First-principles data

| compound | space group | theory | K0 [GPa] |
|---|---|---|---|
| Mo4AlSnC2 | P-6m2, no. 187 | PET-OMAD-S (machine-learned potential) | 174 |